{"compound": "AgInPb5", "space_group": "P4/mmm", "method": "PET-MAD-S 1.6 (machine-learned potential)", "heat of formation [eV atom⁻¹]": 0.09}
{"compound": "Au6Al", "space_group": "R-3", "system": "at 5 GPa", "method": "PBEsol", "atomic volume [A^3/atom]": 16.6}
{"compound": "Zr2Nb2Si3", "space_group": "C2/m", "method": "LDA", "near-Fermi-level density of states (DOS, window half-width ≈ 0.2 eV) [states/eV per atom]": 0.454}
{"compound": "CrNiF6", "space_group": "R-3", "method": "vdW-DF-cx", "net magnetic moment μ [μ_B/atom]": 0.00}